First-principles data

At the r²SCAN+rVV10 level, Ba4PSe2Br [P2/m] shows a distance to the next valence band of 0.11 eV.
At the r2SCAN level, NbLiTeO6 [R3] shows a distance to the next valence band of 0.00 eV.
At the r²SCAN+rVV10 level, C10H8N4O2 [P-1] shows a distance to the next valence band of 0.00 eV.
According to r2SCAN, Ho2SiO4S [Pbcm] has a distance to the next valence band of 0.00 eV.
At the r2SCAN level, Cs3TcH8 [I-42m] shows a distance to the next valence band of 2.30 eV.
According to r²SCAN+rVV10, C16H13ClN2S [P-1] has a distance to the next valence band of 0.24 eV.
At the r2SCAN level, olivine MgLiAsO4 shows a distance to the next valence band of 0.00 eV.
At the r2SCAN level, lithium tetrachloroaluminate [P21/c] shows a distance to the next valence band of 0.00 eV.